compound, space group, functional, result
Sr₃ZnON₂, P4/mmm, r2SCAN, "computed direct band gap deformation potential ∂Eg,dir/∂ln V -2.22 eV; bulk modulus B 77.3 GPa"
Cs3VO3S, P21/m, r2SCAN+rVV10, density of states effective mass for electrons 6.6 m_e; conduction-band effective DOS at room temperature 4.3e+20 per cm³; gap to the next-higher conduction band 0.00 eV; hole effective mass mh* 9.9 m_e; hole DOS effective mass 7.4 m_e; effective density of states for holes at room temperature 5.1e+20 per cm³
NbNi₁₂Si₃, P4/mmm, r2SCAN, real part of the dielectric constant at a wavelength of 633 nm -9.1; imaginary dielectric function ε2(633 nm) 33
Ag₂GaSe₂S, Cc, r2SCAN, mean energy of the filled selenium 4p states measured from the Fermi level -2.70 eV; S 3p orbital occupancy per atom 4.8; mean energy of the filled sulfur 3p states measured from the Fermi level -2.99 eV
CaAu₄ZnIn₂, R-3m, r2SCAN, unscreened Drude plasma energy 6.39 eV; minimum unscreened plasma energy over polarizations 4.76 eV; lowest-energy plasmon 10.84 eV; plasmonic quality factor −ε1/ε2 at 633 nm 0.52; solar-weighted absorptance of an optically thick sample 26 %; VLT (10 nm film) 18 %
Ca₂EuSbO₆, Pc, r2SCAN, Eu local moment 5.97 μB
Sc2MgAu4Ga, R-3m, r2SCAN, average atomic basin volume of scandium from Bader analysis 10.5 Å³; average atomic basin volume of magnesium from Bader analysis 5.7 Å³; average atomic basin volume of gold from Bader analysis 25.5 Å³; average atomic basin volume of gallium from Bader analysis 15.7 Å³
RbAg₂IrCl₆, R-3, r2SCAN+rVV10, formation energy relative to the convex hull 37 meV/atom; cohesion energy 3.28 eV atom⁻¹; density ρ 4.24 g/cm3; E_form (SOC) -1.020 eV atom⁻¹
C₁₇H₁₅N₃OS, P-1, r2SCAN with spin–orbit coupling, spin-splitting energy ΔE (VB) 0.00 meV; linear spin-splitting coefficient for holes 0.00 eV Å; spin splitting ΔCB 0.00 meV; spin-splitting coefficient α for conduction electrons 0.00 eV Å
C15H12BrNO, P21, HSE06, computed VBM–CBM gap 2.62 eV
SrBiO2Cl, Cmcm, r2SCAN shifted to the HSE06 gap, refractive index in the long-wavelength limit 1.98; electronic dielectric constant 3.94; n at 589 nm 2.03; double refraction at long wavelengths 0.107; Δn at 589 nm 0.118; V-number 28
CaRh2GaSn, P4/nmm, r2SCAN, Rh 4d orbital occupancy per atom 8.6; mean energy of the filled rhodium 4d states measured from the Fermi level -2.55 eV; Ga 4s orbital occupancy per atom 1.2; mean energy of the filled gallium 4s states measured from the Fermi level -6.86 eV; Ga 4p orbital occupancy per atom 2.1; mean energy of the filled gallium 4p states measured from the Fermi level -3.36 eV
Y₄InAl₃, P4/mmm, r2SCAN, formation enthalpy -0.48 eV atom⁻¹
Sc₈As₃Te₄S, R-3m, r2SCAN, Te 5s orbital occupancy per atom 1.7; mean energy of the filled tellurium 5s states measured from the Fermi level -12.39 eV; Te 5p orbital occupancy per atom 4.7; mean energy of the filled tellurium 5p states measured from the Fermi level -3.99 eV; S 3p orbital occupancy per atom 4.8; mean energy of the filled sulfur 3p states measured from the Fermi level -5.54 eV
Ti6RuAl, C2/m, r2SCAN, Ti–Ru nearest-neighbor distance 2.50 angstrom; Ru–Al nearest-neighbor distance 2.77 angstrom
CaPb₃Br₈, R-3m, r2SCAN+rVV10, density of states effective mass for electrons 0.59 m_e; conduction-band effective DOS at room temperature 1.1e+19 per cm³; gap to the next-higher conduction band 0.09 eV; hole effective mass mh* 2.1 m_e; hole DOS effective mass 3.5 m_e; effective density of states for holes at room temperature 1.6e+20 per cm³
Ag3F4, I4/mmm, r2SCAN, unscreened Drude plasma energy 2.40 eV; lowest-energy plasmon 1.69 eV; width of the transparent window on the high-energy side of the plasmon 1.57 eV; solar-weighted absorptance of an optically thick sample 64 %; VLT (10 nm film) 98 %; hyperbolic spectral bandwidth Δ(ħω) 0.00 eV
Yb₂OsB₆, Pbam, r2SCAN, magnetic moment 0.00 μ_B/atom
FeAsP, Pmn21, r2SCAN, "pressure derivative of the band gap 5.2 meV/GPa; computed derivative of the band gap with respect to ln V -0.86 eV; computed direct band gap deformation potential ∂Eg,dir/∂ln V -1.38 eV; bulk modulus B 165 GPa"
GePN₃, P2₁, r2SCAN, VB1–VB2 splitting 0.00 eV
Na2CaPbF8, Pmmm, r2SCAN shifted to the HSE06 gap, direct optical absorption onset E_onset at 1 μm⁻¹ 3.99 eV; computed blueshift of the absorption onset from the bandgap 0.87 eV; direct optical absorption onset E_onset at 10 μm⁻¹ 4.40 eV; direct contribution to the absorption coefficient at 589 nm 0.00 per μm; ideal solar conversion efficiency of a 0.5 micron thick PV cell without phonon-assisted absorption 0.1 %
Sc₄GeSbTe₂, P2/m, r2SCAN, modulus of rigidity (G) 44.2 GPa; E-modulus 110 GPa; Poisson's ratio 0.24; density ρ 5.33 g/cm3; bulk modulus B 69.9 GPa; universal anisotropy index A^U 0.48
MnPtCu₁₄, Amm2, r2SCAN, magnitude of the Mn spin magnetic moment with spin-orbit coupling 3.89 μB
Ca₃Al₂(SO₄)(OH)₂F₈·2H₂O, C2/c, r2SCAN, unsigned quadrupole coupling constant (QCC) of S 1.62 MHz; maximum sulfur nuclear quadrupole resonance (NQR) frequency 0.871 MHz